DFT results

According to MS2, PdPtGe₂ (P2₁/c) (superlattice period 2 + 2) (remark: doubtful: it includes the strain energy of another functional's geometry) has an energy of formation of -0.50 eV per atom.
At the r²SCAN level, Ba3SrBiSb (Imm2) (1 + 1 superlattice) (remark: doubtful: it includes the strain energy of another functional's geometry) shows an energy of formation of -1.01 eV per atom.
According to SCAN, V₄Ga₂PN (P6̄m2) (superlattice period 2 + 2) (remark: doubtful: it includes the strain energy of another functional's geometry) has an energy of formation of -0.57 eV per atom.
According to GGA-PBEsol, ordered Cd₀.₇₅Zn₀.₂₅Te₀.₅Se₀.₅ (Pm) has an energy of formation of -0.47 eV per atom.
At the DFT-LDA level, ordered Sn₀.₅Ge₀.₅S₀.₅Te₀.₅ (Pmc2₁) (remark: doubtful: it includes the strain energy of another functional's geometry) shows an energy of formation of -0.21 eV per atom.
At the DFT-LDA level, cubic antiperovskite Li₃OBr (remark: doubtful: it includes the strain energy of another functional's geometry) shows an energy of formation of -1.96 eV per atom.
At the PET-OMat-S (machine-learned potential) level, PtNiSiGe (P21) (2 + 2 superlattice) shows an energy of formation of -0.45 eV per atom.
At the PET-MAD-S 1.6 (machine-learned potential) level, ordered Ga₀.₅Al₀.₅Sb₀.₅As₀.₅ (Cm) (superlattice period 2 + 2) shows an energy of formation of -0.35 eV per atom.
At the MACE-MPA-0 (machine-learned potential) level, LaHO₂ (P2₁/m) shows an energy of formation of -2.77 eV per atom.
At the PW91 level, TiVMo₂N₄ (P6̄m2) (superlattice period 1 + 1) (remark: doubtful: it includes the strain energy of another functional's geometry) shows an energy of formation of -0.90 eV per atom.
According to PET-OMat-S (machine-learned potential), ordered NiSb₀.₂₅P₀.₂₅As₀.₅ (Pmm2) (superlattice period 2 + 2) has an energy of formation of -0.28 eV per atom.
According to MACE-MPA-0 (machine-learned potential), Ti₄Ag₂LiCu (P4mm) (superlattice period 1 + 1) has an energy of formation of -0.05 eV per atom.